compound & space group & case & theory & density of states within about 0.2 eV of the Fermi energy [states/eV per atom] & spin polarization ratio near the Fermi energy [%] & largest atomic spin magnetic moment [μB] \\
\hline
Fe1 Pt3(1 0 0) & No. 139 & t$_{film}$ = 3.9 Å & DFT (r2SCAN) & 0.815 & -41.99 & 3.524 \\